Computed values

Sb for Si in plane 3 (site 1, with 4 Si as neighbours) at a contact of amorphous Ni0.50Si0.50 on Si, sample 3
functional: r²SCAN (VASP, unrelaxed, k points: 8, spin orbit: False)
dopant segregation energy referenced to the bulk: -0.52 eV
n-SBH change: -0.869 eV

atomic oxygen on the Ni monolayer supported on Cu(111) at a strain of -1%
functional: BEEF-vdW (Quantum ESPRESSO, free layers: 2, k points: 12, layers: 4, smearing ev: 0.1)
E_ads(O) at 1/4 ML: -2.44 eV

Se for Si in the film (site 1, with 3 Ge and 1 Si as neighbours) at a contact of amorphous Ti0.50(Si,Ge)0.50 on Si0.5Ge0.5, wide sample 1
functional: HSE06 (VASP, unrelaxed)
dopant segregation energy referenced to the bulk: -2.20 eV
n-SBH change: -0.304 eV

As-doped a-Ti₀.₅₀(Si,Ge)0.50/Si₀.₅Ge₀.₅ contact sample 23 (dopant on Si site 1, layer 3, neighbors: 4 Si)
functional: HSE06 with spin–orbit coupling
dopant segregation energy referenced to the bulk: -0.72 eV
n-SBH change: -0.710 eV

Mo Σ3(111) grain boundary with S substituted at the loose site
functional: r²SCAN (VASP, on a learned potential's structure, cutoff ev: 450, mesh ang: 32, semicore: True)
E_seg per defect: -2.56 eV

As substituting for Si in atomic layer 2 of the interface between amorphous Ti₀.₅₀Si₀.₅₀ and Si (site 1, coordinated by 1 Ti and 4 Si, sample 7)
functional: r²SCAN
excess volume introduced by the dopant: 1.88 Å3
residual energy after dopant removal: 0.00089 eV
magnitude of the residual volume change after removing the dopant: 0.11 Å3

As migration along the Si³⁺–O–Si⁴⁺ path at a rough Si(001)/SiO₂ interface (across site 24, Si–O–Si angle 152°)
functional: HSE
defect formation energy relative to the atom in c-Si: 4.57 eV

substitutional boron dopant at the amorphous-Ti₀.₅₀Si₀.₅₀-on-Si contact (wide sample 6, atomic layer 1, Si site 5, neighbouring atoms: 1 Ti and 4 Si)
functional: r²SCAN (our DFT code, on VASP's structure)
dopant segregation energy referenced to the bulk: -0.6 eV
n-SBH change: 0.099 eV

a Σ5(210) grain boundary in Cu with O for its roomy atom and its tight atom taken out
functional: r²SCAN (our DFT code, on a learned potential's structure)
RA: 1.261 fΩ m²

(10-13) grain boundary in ruthenium with carbon occupying interstitial position 1
functional: r²SCAN (our DFT code, on a learned potential's structure, cutoff ev: 550, lead ang: 28, mesh ang: 28, transmission mesh ang: 180)
RA: 0.381 fΩ m²

silicon contacted by amorphous Ti₀.₅₀Si₀.₅₀ (sample 21) with S in place of Si at site 2 of plane 3 (4 neighboring Si atoms)
functional: r²SCAN
excess volume introduced by the dopant: -0.00555 Å3
residual energy after dopant removal: 0.00094 eV
magnitude of the residual volume change after removing the dopant: 0.071 Å3

Σ3(112) grain boundary in molybdenum with oxygen segregated to interstitial site 2, in a 3-fold cell
functional: LDA (Quantum ESPRESSO, on a learned potential's structure, mesh ang: 32)
E_seg per defect: -1.50 eV
boundary energy γ: -0.0400 J m-2

sodium diffusion along the Si²⁺–O–Si⁴⁺ bridge (across site 15, ∠Si–O–Si = 142°) in Si(001)/SiO₂ interface model A with a net charge of +1
functional: HSE
energy of formation relative to the atom in the silicon crystal and an identically charged host: -4.44 eV
reaction energy ΔE for the diffusion step: 1.07 eV
migration barrier: 1.35 eV

Sn for Si in the film (site 1, with 1 Ti and 3 Si as neighbours) at a contact of amorphous Ti0.50Si0.50 on Si, sample 10
functional: r²SCAN
excess volume introduced by the dopant: 7.18 Å3
residual energy after dopant removal: 0.00039 eV
magnitude of the residual volume change after removing the dopant: 0.0098 Å3

a (10-13) grain boundary in Ru with C in hole 1 and O in hole 2
functional: PET-MAD (a learned potential, grain ang: 16, relaxed ang: 11)
E_seg per defect: -0.71 eV
excess volume per unit grain boundary area: 0.655 Å

a Σ11(113) grain boundary in Ir with P for its tight atom
functional: r²SCAN (VASP, on a learned potential's structure, mesh ang: 32)
E_seg per defect: -1.48 eV

oxygen adlayer formed by exposing Os(0001) to 30 langmuirs of O₂ at 400 K
functional: the mean of r²SCAN and BEEF-vdW
differential O adsorption energy at the final coverage: -1.77 eV
average oxygen chemisorption energy: -2.25 eV

(11-23) ruthenium grain boundary with the atom at the spacious site removed
functional: r²SCAN (our DFT code, on a learned potential's structure)
RA: 0.733 fΩ m²

oxygen adsorbed on a single atomic layer of scandium on hafnium (0001)
functional: HSE06 (our DFT code, free layers: 2, k points: 12, layers: 4)
remark: may be unconverged
adsorption-induced work-function shift ΔΦ at θ = 1/4 ML: -0.46 eV

Σ27(115) grain boundary in Co with substitutional Si at the tight site
functional: r²SCAN
E_seg per defect: -0.27 eV
boundary energy γ: 0.79 J m-2
excess volume per unit grain boundary area: 0.736 Å

atomic oxygen on the Pd monolayer supported on Ru(0001) at a strain of +3%
functional: HSE06 (our DFT code, free layers: 2, k points: 12, layers: 4)
E_ads(O) at 1/4 ML: -0.46 eV
adsorption-induced work-function shift ΔΦ at θ = 1/4 ML: 1.1 eV

O-doped Ru (10-15) GB (model 2, interstitial site 3)
functional: LDA (VASP, on a learned potential's structure)
E_seg per defect: -2.43 eV

Σ7 (123) boundary in tungsten with hydrogen occupying interstitial position 2
functional: r²SCAN (VASP, on a learned potential's structure, coarse mesh)
E_seg per defect: -1.00 eV
boundary energy γ: 1.73 J m-2

Ru (10-13) grain boundary with O at interstitial site 1, substitutional C at the loose site and substitutional S at the tight site
functional: LDA (SIESTA, on a learned potential's structure, basis: double-ζ polarised, mesh ang: 28, reach ang: 12, transmission mesh ang: 130)
RA: 1.199 fΩ m²